Calculated properties

We ran r²SCAN on In2AlP2As [P3m1] (-0.8% biaxial strain in the (0001) plane) and found that its average electron effective mass is 0.10 m_0.